titanium monoaluminide (P4/mmm), L1₀, uniaxial tension along [100], other stresses relaxed by r²SCAN (remark: run without spin, though a magnetic state lies lower at the highest stress; past the first instability in r2SCAN) -> [010] lateral strain at a longitudinal tensile strain of 15% 0.0 %, [010] lateral strain at a longitudinal tensile strain of 17.5% 2.1 %
ZnO (P63mc), wurtzite structure, under a constant hydrostatic pressure of 8 GPa, in tension along [2-1-10], other stresses relaxed, stress and strain counted from the hydrostatic state by r²SCAN -> strain perpendicular to both the pulling direction and [0001] at 1% axial extension -0.6 %, strain perpendicular to both the pulling direction and [0001] at 2.5% axial extension -1.4 %, strain perpendicular to both the pulling direction and [0001] at 5% axial extension -2.8 %, strain perpendicular to both the pulling direction and [0001] at 7.5% axial extension -4.3 %, strain perpendicular to both the pulling direction and [0001] at 10% axial extension -6.0 %, strain perpendicular to both the pulling direction and [0001] at 12.5% axial extension -7.8 %